When the reaction Hf(OiPr)4 → Hf(OiPr)3* + OiPr* (Hf(OiPr)4 = tetraisopropoxohafnium) at a full inhibitor layer of acetic acid (bound by AcOH → C2H3O2* + ½ H2; 6.7 per nm²), less one molecule per cell, on bare Cu(111) (1.48 nm² cell) is calculated with r2SCAN+rVV10 (remark: the inhibitors move aside, over an unknown barrier), the Bader net atomic charge of the reacting Cu at the saddle point is 0.25 e, the Bader net atomic charge of the reacting Hf at the saddle point is 2.71 e and the Bader net atomic charge of the reacting O at the saddle point is -1.15 e.